Calculated properties

Task: estimate the HSE12 result for In substituting for Bi in YbAgBi [P63mc] (1 in 12).
Answer: DOS near EF (about ±0.4 eV) 0.156 states/eV per atom

Q: What does WC give for the (11-20) surface of KMnVF6 [P312] (10.9 Å film)?
A: The largest on-site spin moment is 4.600 μB.

Task: estimate the r²SCAN result for C4Ti2V3 [C2/m].
Answer: lattice constant a 9.795 Å, cell parameter along the b axis 2.959 Å, lattice parameter c 7.273 Å, calculated density 5.333 g/cc, ⟨dNN⟩ 2.021 Å and angle β between the conventional lattice vectors a and c 118.8 °

Q: What does r²SCAN give for Sc4STe5 [C2/m]?
A: The DOS near EF (about ±0.2 eV) is 0.167 states/eV per atom.

Q: What does PET-MAD-S 1.6 (machine-learned potential) give for GeLi2RaSe4 [I-42m]?
A: The compression modulus is 40 GPa.

Task: estimate the MS0 result for the (110) facet of FeGaHfIr [F-43m] (6.5 Å thick film).
Answer: net magnetization 0.44 μB/atom

Q: What does HSE06 give for Ag5Ba6Pd [Cmmm]?
A: The theoretical VBM–CBM gap is 0.00 eV.

Q: What does vdW-DF-cx give for a Se substitutional on N in silver tetracyanoborate [P-43m] (1 out of 16) (remark: doubtful: it includes the strain energy of another functional's geometry)?
A: The energy of substitution is 3.05 eV.

Q: What does GGA-PBEsol give for a W substitutional on Ti in Mg2Pd9Ti [P4/mmm] (1 out of 4)?
A: The DOS near EF (about ±0.4 eV) is 0.792 states/eV per atom.

Q: What does r²SCAN give for GaAlBAs2P [C2]?
A: The cell volume per atom is 18.8 Å³ per atom.

Q: What does AM05 give for the (110) facet of TaTiW2 [F-43m] (11.2 Å thick film)?
A: The DOS near EF (about ±0.2 eV) is 1.134 states/eV per atom.

Q: What does r2SCAN+rVV10 give for S5Se5Sn4Ti [Cm]?
A: The heat of formation is -0.67 eV per atom.

Q: What does r²SCAN give for CaIn2LaPt4 [P-6m2]?
A: The cell volume per atom is 21.2 Å³ per atom.

Task: estimate the HSE12s result for a Sb substitutional on Si (site 2 of 2) in C5MoSi2Ti2 [R3m] (1 out of 8).
Answer: DOS near EF (about ±0.4 eV) 0.210 states/eV per atom

Q: What does r²SCAN give for a vanadium substitutional on Mo in a sheet of ordered W0.5Mo0.5S2 (1 out of 6)?
A: The theoretical maximum gap around the Fermi energy is 1.579 eV and the theoretical highest occupied to lowest unoccupied eigenvalue gap is 0.000 eV.

Q: What does HSE12s give for the (10-10) facet of sodium azide [R-3m] (7.4 Å thick film)?
A: The theoretical VBM–CBM gap is 2.45 eV.

Task: estimate the MACE-MPA-0 (machine-learned potential) result for Nb3TaTi [C2/m].
Answer: cell volume per atom 18.1 Å³ per atom

Task: estimate the GGA-PBEsol result for the (010) facet of Ta5W [Cmmm] (20.8 Å thick film).
Answer: DOS near EF (about ±0.2 eV) 1.133 states/eV per atom

Task: estimate the r²SCAN result for the (001) facet of RhSn4 [I41/acd] (11.6 Å thick film).
Answer: work function Φ 4.44 eV

Q: What does GGA-PBEsol give for a neutral Co-on-Fe antisite defect (site 1 of 2) in B3CoFeNi [Pm] (48 atoms per supercell, pure elements as reference)?
A: The energy of formation is 0.07 eV.

Q: What does SevenNet-0 (machine-learned potential) give for Ba2CuPt3 [R-3m]?
A: The compression modulus is 91 GPa.

Task: estimate the GGA-PBEsol result for a P substitutional on Ru in K2NiF4-type distrontium ruthenate (1 out of 5) (remark: doubtful: the average over energy may be far from the value at the Fermi level itself, and can even change the other way).
Answer: DOS near EF (about ±0.4 eV) 0.378 states/eV per atom

Q: What does GGA-PBEsol give for CeMg2Si2 [P4/mmm]?
A: The compression modulus is 71 GPa.

Q: What does r²SCAN give for Zn substituting for In (site 1 of 3) in Au4In7Bi [P-43m] (1 in 14)?
A: The energy of substitution is 0.36 eV.